First-principles data

PET-MAD-S 1.6 (machine-learned potential) gives Ba3SrCd4Sb4Br4 (Pm) an arithmetic mean of the Voigt and Reuss shear moduli of 14.17 GPa, a Hill-averaged Young's modulus of 36.13 GPa, a maximum zone-centre vibrational frequency of the computational cell of 145.2 cm⁻¹, a Poisson's ratio (Voigt–Reuss–Hill average) of 0.275, a longitudinal sound velocity v_l (polycrystalline) of 2.934 km/s and an aggregate shear-wave velocity V_S of 1.636 km/s. GLLB-SC predicts that 2H-WS2 has an effective mass of electrons of 0.56 m_0. HSE06 gives the half-Heusler ScNiSb(110) surface (12.8 Å thin film) a theoretical minimum vertical band gap of 0.551 eV. HSE06 gives the Mo_Ge defect in rutile GeO2 (P4_2/mnm, no. 136) (substituted fraction x = 1/16) (remark: doubtful) a theoretical largest E_g near the Fermi energy of 1.783 eV. When undoped GeO2 (rutile, P42/mnm) is measured, the band gap is 4.68 eV.